Calculated properties

[PET-OMat-S (machine-learned potential)] RbMgCrBr₆ (space group P312) (remark: without LO-TO splitting): highest phonon wavenumber at q = 0 (without LO–TO splitting) = 277 cm^-1